Calculated properties

the reaction AlH(CH3)2* → AlH(CH3)* + CH3* on Al/Sc-terminated Al3Sc(111) precovered with 2.5 (MeCp) per nm² (in-plane cell area 2.03 nm²) was studied in r2SCAN+rVV10//rev-vdW-DF2 (remark: this method puts whole depositions too far uphill; the surface itself rearranges; the layer rearranges into a higher form than its reference, and a lower one may exist; may include a further rebuilding of the surface), where its surface reaction energy ΔE, each adsorbate in its own cell equals -0.14 eV. Within rev-vdW-DF2, the surface reaction SiH3Cl* → SiH2Cl* + H* on NiSi (111), Ni/Si-terminated, carrying 1.9 Cp per nm² beforehand (in-plane cell area 1.54 nm²) (remark: not checked against measurements; an adsorbed state may be short-lived) is found to have a surface reaction energy ΔE, each adsorbate in its own cell of -1.15 eV. Within rev-vdW-DF2, the elementary step Al(C2H5)Cl2* → Al(C2H5)Cl* + Cl* on the Al/Cu-terminated η2-CuAl(001) surface, with cell axes ordered b < c < a (remark: this method puts whole depositions too far uphill) is found to have a surface reaction energy ΔE, each adsorbate in its own cell of 0.23 eV. Within r2SCAN+rVV10//rev-vdW-DF2, the conversion of surface-bound CH3CH2I to surface-bound CH3CHI and one H adatom on Ir(111) with acac preadsorbed at an areal density of 3.1 nm⁻² (1.61 nm² cell, acac: acetylacetonate) (remark: not checked against measurements; the layer rearranges into a higher form than its reference, and a lower one may exist; the layer rearranges into a lower form than its reference; the layer has a lower arrangement that the search missed; the search may have missed a lower arrangement of the layer) is found to have a surface reaction energy ΔE, each adsorbate in its own cell of 0.41 eV.